Calculated properties

NaInO₂ in I4̄2d was studied in r²SCAN (remark: without LO-TO splitting), where its highest-frequency Γ mode without LO–TO splitting equals 618 cm⁻¹.

Ba₂LuPO₆ in Fm3̄m was studied in HISS+SOC (remark: without LO-TO splitting), where its highest-frequency Γ mode without LO–TO splitting equals 812 cm⁻¹.